Simulation summary

compound, system, theory, remark, 0 K thermochemical limit for the reaction [eV]
gas-phase dissociative electron attachment e⁻ + HCOOMe → CH2OCHO + H⁻, parent molecule: methyl formate, CCSD(T)//ωB97X-D3(BJ), not checked against measurements, 3.51
gas-phase ion-pair formation e⁻ + SiCpF → SiF⁺ + Cp⁻ + e⁻, -, r2SCAN-D4//ωB97X-D3(BJ), not checked against measurements, 9.08
"process e⁻ + Ru(PH3) → Ru⁻ + PH3 (DEA, gas phase)", -, r2SCAN-D4//ωB97X-D3(BJ), "not checked against measurements; a species has a lower, rearranged form; an atom's spin-orbit lowering may be too small", 0.28
gas-phase dissociative electron attachment e⁻ + GeMe3(iPr) → GeMe3 + iPr⁻, -, PBE0-D3(BJ)//ωB97X-D3(BJ), not checked against measurements, 3.40
polar dissociation of an isolated SiF3I molecule to SiF2I⁺ and F⁻ by electron impact, -, CCSD(T)//ωB97X-D3(BJ), not checked against measurements, 11.52
gas-phase dissociative ionization e⁻ + TiPhCl3 → TiPhCl2 + Cl⁺ + 2 e⁻, -, PBE0-D3(BJ)//ωB97X-D3(BJ), not checked against measurements, 17.09
gas-phase dissociative electron attachment e⁻ + AlCl(OSiMe3) → AlCl⁻ + OSiMe3, -, CCSD(T)//ωB97X-D3(BJ), not checked against measurements, 3.60
gas-phase negative ion formation via e⁻ + AsClBr2 → AsBr2⁻ + Cl, -, ωB97M-V//ωB97X-D3(BJ), not checked against measurements; a ground state's spin is unsure, 1.18
gas-phase dissociative electron attachment e⁻ + ZnEt(NEtMe) → ZnEt⁻ + NEtMe, -, B2GP-PLYP-D3(BJ)//ωB97X-D3(BJ), not checked against measurements, 2.24
the gas-phase dissociative ionization e⁻ + WOF4(AsH3) → WOF3(AsH3)⁺ + F + 2 e⁻, -, ωB97M-V//ωB97X-D3(BJ), not checked against measurements, 12.67
gas-phase SeO2⁺ production via e⁻ + SeO2(OH) → SeO2⁺ + OH + 2e⁻, -, ωB97M-V//ωB97X-D3(BJ), not checked against measurements, 12.61
the gas-phase dissociative electron attachment e⁻ + SiF2BrI → SiF2Br + I⁻, -, PBE0-D3(BJ)//ωB97X-D3(BJ), not checked against measurements, 0.23
gas-phase ion-pair formation e⁻ + SeMeCl → SeMe⁺ + Cl⁻ + e⁻, -, r2SCAN-D4//ωB97X-D3(BJ), not checked against measurements, 7.88
the gas-phase dissociative electron attachment e⁻ + AlCl2(NEt2) → AlCl(NEt2) + Cl⁻, -, ωB97M-V//ωB97X-D3(BJ), not checked against measurements, 1.62
gas-phase ion-pair formation e⁻ + InPhCl2 → InCl2⁻ + Ph⁺ + e⁻, -, B2GP-PLYP-D3(BJ)//ωB97X-D3(BJ), not checked against measurements, 8.00
gas-phase ion-pair formation e⁻ + MoO(OEt) → MoO⁻ + OEt⁺ (rearranged) + e⁻, -, B2GP-PLYP-D3(BJ)//ωB97X-D3(BJ), not checked against measurements; a ground state's spin is unsure, 9.89
inelastic electron–B2Br4 collision yielding the cation BBr2⁺ and the anion BBr2⁻ in the gas phase, parent molecule: diboron tetrabromide, CCSD(T)//ωB97X-D3(BJ), not checked against measurements, 9.73
the gas-phase dissociative ionization e⁻ + WSF3 → WSF2 + F⁺ + 2 e⁻, -, PBE0-D3(BJ)//ωB97X-D3(BJ), not checked against measurements, 22.35
gas-phase dissociative ionization e⁻ + RuCp(SiH3)(CO) → RuCp(CO) + SiH3⁺ + 2 e⁻, -, B2GP-PLYP-D3(BJ)//ωB97X-D3(BJ), not checked against measurements, 11.85
gas-phase electron-impact dissociative ionization RuH2(CO)2 + e⁻ → RuH2(CO)⁺ (rearranged) + CO + 2e⁻, -, ωB97M-V//ωB97X-D3(BJ), "not checked against measurements; unsure, as CCSD(T) disagrees; a ground state's spin is unsure", 9.53
gas-phase ion-pair formation e⁻ + SnMe2I → SnMe2⁺ + I⁻ + e⁻, -, ωB97M-V//ωB97X-D3(BJ), not checked against measurements, 6.49
the gas-phase dissociative ionization e⁻ + NiCpH → NiH⁺ + Cp + 2 e⁻, -, CCSD(T)//ωB97X-D3(BJ), not checked against measurements, 11.74
the gas-phase dissociative electron attachment e⁻ + AlMe2(OtBu) → AlMe(OtBu)⁻ + CH3, -, ωB97M-V//ωB97X-D3(BJ), not checked against measurements, 2.51
gas-phase dissociative electron attachment e⁻ + HfMe(NMe2)2 → Hf(NMe2)2 + CH3⁻, -, B2GP-PLYP-D3(BJ)//ωB97X-D3(BJ), not checked against measurements, 2.96